Calculated properties

Calculations on a neutral Sc vacancy (V_Sc) in ScAlN2 (P-4m2) (32-atom cell, chemical potentials of the pure elements) with PBE yield a formation enthalpy of 8.59 eV.

Calculations on a neutral Ta vacancy (V_Ta) (site 1 of 5) in tantalum carbide (P3m1) (C-rich environment, 30 atoms per supercell) with PBE yield a formation enthalpy of 3.77 eV.

Calculations on a neutral N vacancy (V_N) (next to 6 Sc) in Sc2InN3 (P-3m1) (+3% biaxial strain in the (0001) plane (cubic {111}), 24-atom supercell, referenced to the pure elements) with MACE-MPA-0 (machine-learned potential) yield a formation enthalpy of 4.03 eV.

Calculations on a neutral Sn-on-Se antisite (Sn_Se) in CdSnSeTe (R3m) (28-atom cell, chemical potentials of the pure elements) with MACE-MPA-0 (machine-learned potential) yield a formation enthalpy of 1.27 eV.

With PET-OMat-S (machine-learned potential), we obtain for a neutral Ta interstitial (Ta_i) in Ta2Se5 (Pbam) (Se-rich environment, 28 atoms per supercell) a formation enthalpy of 2.95 eV.

With PET-MAD-S 1.6 (machine-learned potential), we obtain for a neutral Cu-on-Al antisite (Cu_Al) (next to 3 Cu and 3 Pt) in PtCuAl3 (P3m1) (30-atom cell, chemical potentials of the pure elements) a formation enthalpy of 0.84 eV.

Calculations on a neutral Mg vacancy (V_Mg) (site 1 of 2) in Mg6SeSTe4 (C2/m) (36-atom cell, chemical potentials of the pure elements) with PBE+D3 (remark: doubtful: it includes the strain energy of another functional's geometry) yield a formation enthalpy of 2.90 eV.

Calculations on a neutral Ni interstitial (Ni_i) in NiMoP2 (P63/mmc) (32-atom cell, chemical potentials of the pure elements) with r2SCAN (remark: doubtful: it includes the strain energy of another functional's geometry) yield a formation enthalpy of 1.25 eV.

With vdW-DF-cx, we obtain for a neutral O vacancy (V_O) (site 2 of 2) in GeSiO4 (C2221) (24-atom cell, chemical potentials of the pure elements) a formation enthalpy of 3.93 eV.

With PBE, we obtain for a neutral P vacancy (V_P) in wurtzite gallium phosphide (Ga-rich environment, 36 atoms per supercell) (remark: doubtful: it includes the strain energy of another functional's geometry) a formation enthalpy of 2.18 eV.

Calculations on a neutral N vacancy (site 1 of 5) in InAl4N5 (R3m) (40-atom cell, from the pure elements) with MACE-MPA-0 (machine-learned potential) yield a formation enthalpy of 0.89 eV.

Calculations on neutral Cu in an interstitial position (Cu_i) in tellurium-I (27-atom cell, chemical potentials of the pure elements) with PBE+D3(BJ) (remark: doubtful) yield a formation enthalpy of 0.94 eV.

With r2SCAN, we obtain for a neutral Sb interstitial (Sb_i) in BaPtSb (P-6m2) (24-atom cell, chemical potentials of the pure elements) (remark: doubtful: it includes the strain energy of another functional's geometry) a formation enthalpy of 2.05 eV.

With MACE-MPA-0 (machine-learned potential), we obtain for a neutral Ba vacancy (V_Ba) in Ba2CuO3 (Immm) (30-atom cell, chemical potentials of the pure elements) a formation enthalpy of 5.29 eV.

With PET-OMat-S (machine-learned potential), we obtain for a neutral Cu interstitial in Sr2H3I (P-3m1) (24-atom cell, from the pure elements) a formation enthalpy of 2.02 eV.

Calculations on a neutral H interstitial in WO3 (Cmcm) (32-atom cell, from the pure elements) with MS2 (remark: doubtful: it includes the strain energy of another functional's geometry) yield a formation enthalpy of 2.42 eV.